an O vacancy holding one H in amorphous In-Ga-Zn oxide (In:Ga:Zn = 3:1:1), mean over sites | HSE06 (remark: a learned potential made the glass; not checked against measurements; in r2SCAN it would probably ionise first at some sites) | lowest single-hop barrier from metal-bound H to hydroxyl, charge state +1 1.14 eV | Ea,min of a single metal-to-metal H hop, q = +1 1.39 eV